Calculated properties

We ran r²SCAN+D3(BJ) on niobium on the molybdenum site (site 1 of 4) in Mo₃RuN₄ (molybdenum ruthenium nitride) in P-6m2, no. 187 (5.56% Nb doping) (remark: doubtful: the cells may differ in a second way, such as a distortion that only some of them made, so their differences needn't come from the stated change) and found that its N(E) within ~0.4 eV of E_F is 0.518 states/eV per atom.